P42/nmc-phase Hf₀.₅Zr₀.₅O₂ with 12.5% Mo cation substitution compensated by vacancies on 6.25% of the cation sites, fully relaxed, single Zr₁₄Hf₁₂Mo₄O₆₄ SQS | r2SCAN+rVV10 (remark: the tetragonal cell is distorted, and is tetragonal only on average) | effective coordination number of Mo 4.8 | mean bond length of Mo 1.849 Å | effective coordination number of Hf 6.6 | mean bond length of Hf 2.128 Å | effective coordination number of Zr 6.3 | mean bond length of Zr 2.134 Å